Computed values

Calculations on Cd2 Te3 Zn1 (space group P3m1, no. 156) (P3m1 ordering, 17% unlike pairs) with PBE+D3(BJ) (remark: doubtful: it includes the strain energy of another functional's geometry) yield an energy relative to the P3m1 ordering with 33% unlike pairs of 0.214 meV/atom.
Calculations on Al1 In1 Sb2 (space group R3m, no. 160) with DFT-PBEsol yield an energy relative to the P3m1 ordering with 33% unlike pairs of -1.015 meV/atom.
Calculations on Mg1 O3 Zn2 (space group P3m1, no. 156) (P3m1 ordering, 17% unlike pairs) with DFT (r2SCAN) (remark: doubtful: it includes the strain energy of another functional's geometry) yield an energy relative to the P3m1 ordering with 33% unlike pairs of 1.864 meV/atom.
With DFT-PBE, we obtain for MgZnO2 (space group P3m1) (P3m1 order with 17% unlike pairs) an energy relative to the P3m1 ordering with 33% unlike pairs of 2.051 meV/atom.
Calculations on CuPt-ordered Ga2PAs (space group R3m, no. 160) with DFT (LDA) yield an energy relative to the P3m1 ordering with 33% unlike pairs of 0.034 meV/atom.
Calculations on Al1 Ga2 N3 (space group P3m1, no. 156) (P3m1 ordering, 17% unlike pairs) with WC (remark: doubtful: it includes the strain energy of another functional's geometry) yield an energy relative to the P3m1 ordering with 33% unlike pairs of -0.312 meV/atom.
Calculations on Al1 Ga1 N2 (space group P3m1, no. 156) (P3m1 ordering, 17% unlike pairs) with rSCAN (remark: doubtful: it includes the strain energy of another functional's geometry) yield an energy relative to the P3m1 ordering with 33% unlike pairs of -0.086 meV/atom.
With MACE-MPA-0 (machine-learned potential), we obtain for Bi1 Na1 Se1 Te1 (space group P3m1, no. 156) (P3m1 ordering, 17% unlike pairs) an energy relative to the P3m1 ordering with 33% unlike pairs of 8.175 meV/atom.
Calculations on Al1 As2 Ga1 (space group P3m1, no. 156) (P3m1 ordering, 50% unlike pairs) with DFT-PBE yield an energy relative to the P3m1 ordering with 33% unlike pairs of 0.630 meV/atom.
Calculations on Cd2SSe (space group P3m1) (P3m1 order with 17% unlike pairs) with MACE-MPA-0 (machine-learned potential) yield an energy relative to the P3m1 ordering with 33% unlike pairs of -0.662 meV/atom.